Computed values

| formula | space group | case | theory | remark | result | observed |
|---|---|---|---|---|---|---|
| LiMgRh₂ | Fm3̄m | - | optB86b-vdW | - | energy of formation -0.15 eV/atom | - |
| TiPtS2Se2 | P-3m1 | - | HSE06+D3(BJ) | without LO-TO splitting | top optical phonon 360 cm-1 | - |
| rock-salt MgSe | Fm3̄m | - | MS-PBEl | - | theoretical band gap 2.32 eV | MgSe (zinc blende, F-43m): band gap 4.05 eV (300 K) |
| Ru2Si3 | I4/mmm | - | HSE | - | energy of formation -0.51 eV/atom | - |
| BiBr₃Cl₃Li₂Rb | P1 | +1% isotropic strain within the (100) plane | r²SCAN | - | theoretical smallest direct gap 4.070 eV | - |
| Pt4S2SeOTe4 | Cm | - | HSE12 | - | density of states within about 0.4 eV of the Fermi level 0.123 states/eV per atom | - |
| BiInO₂Sc | I4mm | - | GGA-PBEsol | - | density of states within about 0.4 eV of the Fermi level 0.217 states/eV per atom; highest zone-centre vibration of the computed cell 671.4 cm⁻¹ | - |
| Lu₂Se₄Sr | Fd3̄m | - | B1WC | - | theoretical band gap 3.30 eV | - |
| K2GaBiO4 | P2/m | - | GGA-PBEsol | doubtful: two programs disagree under PBEsol | lowest optical phonon at the zone centre (negative if imaginary) -67.06 cm⁻¹ | - |
| Ba₃O₈Ta₂ | R3̄m | - | r²SCAN | - | mean electron mass 0.44 m_e | - |
| SiGe | Fmmm | at 1 GPa | GFN1-xTB (tight binding) | - | lowest optical phonon at the zone centre (negative if imaginary) 82.78 cm⁻¹ | - |
| As₂Rh₂Sr | I4/mmm | - | r²SCAN | - | resistivity times mean free path, ρλ (along c) 15.99 10⁻¹⁶ Ω m² | - |